Computed values

Nb2PtAu [I4/mmm] was studied in DFT (r2SCAN), where its density of states within about 0.2 eV of the Fermi level equals 0.618 states/eV per atom, its mean Fermi velocity equals 5.788 10⁵ m/s, its Drude plasma energy (mean over directions) equals 6.127 eV, its Drude plasma energy (in the basal plane) equals 6.290 eV, its Drude plasma energy (along c) equals 5.785 eV and its resistivity times mean free path, ρλ (mean over directions) equals 8.966 10⁻¹⁶ Ω m².

Within DD-r²SCANH, Sc2GaN3 [C2/c] is found to have a theoretical smallest direct gap of 2.662 eV.

BiPTe [C2/m] (external pressure of 1 GPa) was studied in r²SCAN+D3(BJ), where its density of states within about 0.2 eV of the Fermi level equals 0.482 states/eV per atom.

Mg2SnGeAs2P2 [C2] was studied in DFT (r2SCAN), where its static dielectric constant equals 11.4.

Within HSE12s, AuPt [P-6m2] is found to have a density of states within about 0.2 eV of the Fermi level of 0.504 states/eV per atom and a mean Fermi velocity of 7.302 10⁵ m/s.

Within r²SCAN+SOC, Ti2NbB2 [P4/mbm] (same cell size and shape as Ti2VB2) is found to have a theoretical band gap of 0.00 eV.

BaSrAuP [F-43m] was studied in DFT (LDA), where its volume equals 26.6 Å³/atom.

Within hybrid DFT (HSE06), HfCrSi2C4 [P3m1] is found to have a largest spin moment on one atom of 2.071 μB.

NbVN2 [Imm2] was studied in DFT (PBEsol) (remark: without LO-TO splitting), where its highest zone-center phonon frequency equals 662 cm-1.

Within WC, HfNb2TaN4 [P3m1] is found to have a density of states within about 0.2 eV of the Fermi level of 0.188 states/eV per atom.

Within hybrid DFT (HSE06), Ni2CuGa [P4/mmm] is found to have a volume of 11.5 Å³/atom.

ZnY2ScC [P4/mmm] was studied in PET-MAD-S 1.6 (machine-learned potential), where its bulk modulus equals 81 GPa.

Within PET-MAD-S 1.6 (machine-learned potential), RuCuAl4 [P4/mcc] (remark: doubtful; without LO-TO splitting) is found to have a highest zone-center phonon frequency of 425 cm-1.

Within DFT (r2SCAN), ScAu4 [I4/m] is found to have a lattice constant a of 6.611 Å, a lattice constant c of 4.053 Å, a density of 15.62 g/cm³, a mean distance to the nearest neighbour of 2.886 Å, a shortest distance from Au to its first shell of neighbours of 2.882 Å and a longest distance from Au to its first shell of neighbours of 3.006 Å.

Within GW (G0W0@r²SCAN), ordered Cd0.5Zn0.5Te [R3m] is found to have a theoretical smallest direct gap of 1.832 eV.

HfCr2N [P4/nmm] (same cell size and shape as HfV2N) was studied in OFR2, where its density of states within about 0.2 eV of the Fermi level equals 0.634 states/eV per atom.